Q: What does r2SCAN+D3(BJ) give for BiSb₃Te₄I₄ in P3m1?
A: The ΔE_f is -0.42 eV/atom.